Computed values

Crystal, Symmetry, Case, Theory, Remark, Substitution energy [eV]
cubic Au1 Zn2 Zr1, F-43m, "Ni-on-Zn substitution (next to 4 Au and 4 Zn), 1 in 16", HSE06, doubtful: it includes the strain energy of another functional's geometry, -0.13
soluble anhydrite (CaSO4), P6_422, "Y-on-Ca substitution, 1 in 6", MACE-MPA-0 (machine-learned potential), -, -0.72
tetragonal Hf2 La1 Pd9, P4/mmm, "Ti-on-Hf substitution, 1 in 4", PET-OMat-S (machine-learned potential), -, 1.01
cubic O1 Ti3 Zn2, P4_132, "Al-on-Zn substitution, 1 in 8", LDA, doubtful: it includes the strain energy of another functional's geometry, -0.43
trigonal In8 S1 Se4 Te3, P3m1, "Br-on-Se substitution (site 3 of 4), 1 in 12", HSE06+D3(BJ), doubtful: it includes the strain energy of another functional's geometry, 0.89
A15 Nb3Pt, Pm-3n, "Rh substituting for Pt, 1 in 8", optB88-vdW, doubtful: it includes the strain energy of another functional's geometry, 0.59
trigonal F6 K2 Tc1, P-3, "Na-on-K substitution, 1 in 6", PBEsol, -, 0.67
kagome-staircase Ni3V2O8, -, "Li-on-vanadium substitution, 1 in 4", r2SCAN+rVV10, -, 7.29